Calculated properties

Q: What does r2SCAN meta-GGA give for the 119Sn nuclear gamma resonance (NGR) spectrum of strontium tin oxide SrSnO3 (R-3, no. 148)?
A: The δ(Sn) relative to CaSnO3 or SnO2 is 0.20 mm/s, the Sn quadrupole splitting is -0.16 mm/s, the EFG tensor eigenvalue Vzz for Sn is 1.97 ×10²¹ V/m² and the η of the EFG at Sn is 0.00.

Task: estimate the r2SCAN meta-GGA result for intermetallic ScMgNi (I4mm, no. 107).
Answer: cell volume per atom 17.9 Å³ per atom

Task: estimate the r²SCAN+U+rVV10 result for KCoRuCl6 (C2).
Answer: electron effective mass for density of states calculations 13 m₀, Nc at 300 K 1.1e+21 per cm³, energy offset of the next same-spin conduction band 1.29 eV, valence-band hole effective mass 10 m₀, valence band DOS mass 7.6 m₀ and valence band effective density of states Nv at 300 K 5.3e+20 per cm³

Q: What does HSE06 hybrid DFT give for the thallium tin selenide Tl4SnSe4 (P21/c, no. 14)?
A: The computed lowest direct bandgap is 1.71 eV, the computed SOC-corrected band gap is 1.53 eV and the computed Eg^dir (with SOC) is 1.62 eV.
In the lab, it shows a band gap of 1.5 eV.

Q: What does r2SCAN meta-GGA give for intermetallic CrMnNiGa (F-43m, no. 216)?
A: The optical absorption per unit volume of a small spherical particle in water between 400 and 700 nm is 12 μm²/μm³ and the optical absorption per unit volume of a small spherical particle in water between 700 and 1350 nm is 4.7 μm²/μm³.

Q: What does r2SCAN meta-GGA give for Ta3NbCo2 (Fmm2)?
A: The average Ta Bader charge is 0.62 e, the average Nb Bader charge is 0.71 e and the average Co Bader charge is -1.28 e.

Q: What does r2SCAN meta-GGA give for the neodymium boride Nd2B5 (C2/c, no. 15)?
A: The Bader volume averaged over Nd sites is 21.4 Å^3 and the Bader volume averaged over B sites is 10.6 Å^3.

Q: What does r²SCAN+rVV10 give for the lanthanum gold aluminum telluride La2AuAlTe5 (Cmc21, no. 36)?
A: The minimum Al–Te interatomic distance is 2.66 Å, the minimum Au–Te interatomic distance is 2.66 Å and the minimum La–Te interatomic distance is 3.26 Å.

Q: What does r2SCAN meta-GGA give for ordered Mg0.5Zn0.5Pt (Cmmm, no. 65)?
A: The reflectance at 450 nm is 53 %, the reflectance at 550 nm is 59 %, the reflectance at 633 nm is 62 % and the reflectance at 650 nm is 63 %.

Task: estimate the r2SCAN meta-GGA result for the strontium iridium oxide Sr6Ir5O15 (R32, no. 155).
Answer: bulk elastic modulus 106 GPa

Q: What does r²SCAN+rVV10 give for K2Cr2AsSe6 (C2/m, no. 12)?
A: The spin splitting between the valence band edges is 0.25 eV and the opposite-spin conduction band edge above the CBM is 1.75 eV.

Task: estimate the r2SCAN meta-GGA result for the copper titanium tin sulfide CuTiSnS4 (Imma, no. 74).
Answer: number of 3d electrons per copper atom in filled states 9.7, occupied Cu 3d band centre relative to EF -2.24 eV, number of 3d electrons per titanium atom in filled states 2.6, occupied Ti 3d band centre relative to EF -2.98 eV, number of 5s electrons per tin atom in filled states 1.4 and occupied Sn 5s band centre relative to EF -7.75 eV